Compound  System  Functional  Remark  Result
bare ruthenium(0001)  reaction Hf(NMe2)4 → C8H23HfN4* + H* (by C-H scission; Hf(NMe2)4 = tetrakis(dimethylamido)hafnium) at a full inhibitor layer of acetylacetone (enol) (bound by Hacac → C5H7O2* + ½ H2; 2.5 per nm²), less one molecule per cell,, supercell area of 1.57 nm²  r2SCAN+rVV10  not checked against measurements  ΔETS (vs. separated reactants) -0.47 eV; barrier height measured from the adsorbed state 0.58 eV; increase in TS energy caused by the inhibitor, relative to the uninhibited surface, each at its best site 3.10 eV; reaction energy from the separated reactants to the adsorbed products -1.13 eV
amorphous SiO2 with 4.1 OH per nm²  reaction O-[C6H15Si]* + Ru(EtCp)2 → O-Ru(EtCp)* + [C6H15Si]EtCp (Ru(EtCp)2 = bis(ethylcyclopentadienyl)ruthenium) at a full inhibitor layer of butyl(dimethylamino)dimethylsilane (bound by SiMe2(nBu)(NMe2) + H* → SiC6H15* + C2H7N; 2.1 per nm²), 1.45 nm² cell  rev-vdW-DF2//r2SCAN+rVV10  not checked against measurements; from a constrained structure, not a true saddle; one patch of a glass that a learned potential made; the slab has a lower form  ΔETS (vs. separated reactants) 3.56 eV; barrier height measured from the adsorbed state 4.24 eV